DFT results

Calculations on the band of the Si-O stretch of O bonded to Mo and Si (mixed with the Mo-O stretch of O bonded to Mo and Si; one mode per cell) at the reacting site after the step O-MoCl4* + BEt3 → O-MoEtCl3* + BEt2Cl (earlier: MoCl5 binds at O-H and loses Cl as HCl) on α-cristobalite SiO2(101) with 4.9 single silanols per nm² (1.6 nm² cell) with GGA-PBEsol (remark: the product may have lower forms) yield a mean length of the stretching bonds of 1.659 Å.